Simulation summary

At the HSE06 on r²SCAN geometries level, a Zn atom (bonded to 3 O; 3.21 Å from the defect) at interstitial H (charge +1; as a hydroxyl; nearest metals Zn at 2.4 Å, Ga at 2.6 Å, Ga at 2.6 Å, In at 3.1 Å and Zn at 3.2 Å) in low-density amorphous InGaZnO4 (5.53 g/cm³) (remark: such values missed their lab check; a learned potential made the glass; the sign means little, as η is near 1) shows a ⁶⁷Zn quadrupole coupling constant (C_Q) of -50.6 MHz.